Crystal & System & Theory & Remark & Result \\
\hline
aqueous reaction with reactants HF and SiF(OH)2(OSiF3) and products SiF4 and SiF(OH)3 & 1 M in pure H2O, no dissociation, no explicit solvent waters & r2SCAN-D4/SMD//B3LYP-D4 & checked against only a few measurements; the continuum hydrates HF too weakly & ΔG of reaction (25 °C) -19.0 kJ mol⁻¹ \\
SiCl2OC(CH3)(CHC(CH3)(O)) on the Si-terminated IrSi(011) surface (b < a < c) & - & rev-vdW-DF2 & some starts fell apart, so it may be short-lived & shortest interfacial O–Si bond, adsorbate O to surface Si 1.70 angstrom; shortest interfacial C–Si bond, adsorbate C to surface Si 2.01 angstrom; shortest interfacial Si–Ir bond, adsorbate Si to surface Ir 2.29 angstrom; shortest Si(adsorbate)–Si(surface) bond length 2.90 angstrom; shortest interfacial Cl–Si bond, adsorbate Cl to surface Si 2.29 angstrom; longest carbon-carbon bond length in the adsorbate 1.52 angstrom \\
Mo(110) with half a monolayer of O adsorbed at three-fold hollows in a (2×1) pattern & O atom (bonded to N, and to Mo of the surface) of intact adsorbed N2O, θ = 0.89 nm⁻² & r2SCAN ΔSCF on r2SCAN+rVV10 geometries & not checked against measurements; at best metastable, as a reacted form is lower & chemical shift of the oxygen 1s binding energy relative to oxygen bonded to nitrogen in N2O vapour, corrected by adding the work function of the adsorbate-free surface -5.86 eV; O 1s binding-energy shift excluding final-state relaxation, relative to O bound to N in gaseous N2O and aligned to the vacuum level by adding the adsorbate-free work function -1.04 eV; electronic relaxation part of the work-function-corrected oxygen 1s XPS shift vs. O attached to N in N2O vapour (Φ of the adsorbate-free surface added) -4.82 eV \\
isolated neutral Ca–Cd diatomic system & lowest state found, impact parameter b = 0, vs. Ecm & scalar-relativistic MP2 & not checked against measurements & distance of closest approach at 1000 eV 0.597 angstrom; distance of closest approach at 3000 eV 0.406 angstrom \\
H at an O vacancy site in amorphous In Zn oxide with In and Zn in the atomic ratio 1:5 & averaged over sites & HSE06 (relaxed in HSE06) & a learned potential made the glass; not checked against measurements & lowest barrier for a single H hop between metal atoms, charge state +1 1.24 eV \\
NH3-induced Si–O bond scission in Si(CH3)(OH)2–OSiH3 (low-k OSG cluster model) in water & explicit solvation by 3 further H2O, 1 mol dm⁻³ etchant, by an associative mechanism & PBE0-D3(BJ)/SMD//B3LYP-D4 & this method missed its lab check; the change with temperature is unreliable & decadic logarithm of the Eyring–Polanyi rate per bond in s⁻¹ at 80 °C with etchant at 1 mol dm⁻³ -4.6 \\
isolated neutral N–Pd diatomic system & lowest state found, classical two-body scattering using the repulsive portion of V(R), COM collision energy & scalar-relativistic CCSD(T) & not checked against measurements & transport cross section at 100 eV 2.46 Å²; transport cross section at 300 eV 1.51 Å²; transport cross section at 1000 eV 0.772 Å²; transport cross section at 3000 eV 0.346 Å² \\
the Os vacancy on Al-terminated CsCl-type OsAl(111) & ideal cut, lowest-energy termination & r2SCAN + transition-state theory with r2SCAN vibrations & this method missed its lab check on pure metals' adatoms; may depend on the cell's size; uses lower magnetic states in which it wasn't relaxed; this ideal face wouldn't be stable in equilibrium & log10 of the defect diffusivity in cm²/s at 300 °C -21.6 \\